Within ωB97M-V//ωB97X-D3(BJ), the gas-phase dissociation ZnMe(iPr)⁺ → Zn(iPr) + CH3⁺ (remark: not checked against measurements) is found to have a ΔE_diss(0 K) of 4.73 eV.
the gas-phase dissociation ZrCl(NMe2)2⁺ → Zr(NMe2)2 + Cl⁺ was studied in ωB97M-V//ωB97X-D3(BJ) (remark: not checked against measurements; a ground state's spin is unsure; spin-contaminated), where its ΔE_diss(0 K) equals 12.50 eV.
the gas-phase dissociation MoCl3(OiPr)⁻ → MoCl3⁻ + OiPr was studied in ωB97M-V//ωB97X-D3(BJ) (remark: not checked against measurements), where its ΔE_diss(0 K) equals 3.28 eV.
Within ωB97M-V//ωB97X-D3(BJ), the gas-phase dissociation GaH2(OiPr)⁻ → GaH(OiPr) + H⁻ (remark: not checked against measurements) is found to have a ΔE_diss(0 K) of 2.85 eV.
the gas-phase dissociation InMe2(Me-amd)⁺ → InMe(Me-amd) + CH3⁺ (Me-amd: N,N'-dimethylacetamidinato) was studied in ωB97M-V//ωB97X-D3(BJ) (remark: not checked against measurements), where its ΔE_diss(0 K) equals 5.40 eV.
Within ωB97M-V//ωB97X-D3(BJ), the gas-phase dissociation Ru(EtCp)(dmpd)⁺ → Ru(EtCp)⁺ + dmpd (dmpd: 2,4-dimethylpentadienyl) (remark: not checked against measurements) is found to have a ΔE_diss(0 K) of 4.15 eV.
Within ωB97M-V//ωB97X-D3(BJ), the dissociation of gas-phase RhH⁺ into Rh⁺ and H (remark: not checked against measurements; an atom's spin-orbit lowering may be too small) is found to have a ΔE_diss(0 K) of 1.83 eV.
Within ωB97M-V//ωB97X-D3(BJ), the gas-phase dissociation Ta(OMe)2⁻ → Ta(OMe) + OCH3⁻ (remark: not checked against measurements; a ground state's spin is unsure) is found to have a ΔE_diss(0 K) of 4.25 eV.
Within ωB97M-V//ωB97X-D3(BJ), the gas-phase dissociation ScCl3(C2H4)⁺ (rearranged) → ScCl3⁺ + C2H4 (remark: not checked against measurements) is found to have a ΔE_diss(0 K) of 1.50 eV.
the gas-phase dissociation As(SiMe3)Cl2⁺ → AsCl2⁺ + SiMe3 was studied in ωB97M-V//ωB97X-D3(BJ) (remark: not checked against measurements), where its ΔE_diss(0 K) equals 3.19 eV.
Within ωB97M-V//ωB97X-D3(BJ), the gas-phase dissociation BBr⁻ → B + Br⁻ (remark: not checked against measurements) is found to have a ΔE_diss(0 K) of 1.28 eV.
Within ωB97M-V//ωB97X-D3(BJ), the gas-phase dissociation AgCl(PH3)⁻ → Ag(PH3)⁻ (as loosely held pieces) + Cl (remark: not checked against measurements) is found to have a ΔE_diss(0 K) of 3.63 eV.
the fragmentation of gaseous ScCl₃(OH₂)⁺ to ScCl₂(OH₂)⁺ and a neutral Cl atom was studied in ωB97M-V//ωB97X-D3(BJ) (remark: not checked against measurements), where its ΔE_diss(0 K) equals 1.28 eV.
the gas-phase dissociation IrCp(C2H4)(CO)⁻ → Ir(C2H4)(CO) + Cp⁻ was studied in ωB97M-V//ωB97X-D3(BJ) (remark: not checked against measurements; the ion is at best metastable; a dipole-bound anion wouldn't show in this basis), where its ΔE_diss(0 K) equals 1.90 eV.
the CHCl₂ + Cl⁺ dissociation channel of isolated CHCl₃⁺ was studied in ωB97M-V//ωB97X-D3(BJ) (remark: not checked against measurements; may be wrong, to judge by measurements), where its ΔE_diss(0 K) equals 5.08 eV.
the gas-phase dissociation BOF2⁺ → BOF⁺ + F was studied in ωB97M-V//ωB97X-D3(BJ) (remark: not checked against measurements), where its ΔE_diss(0 K) equals 2.93 eV.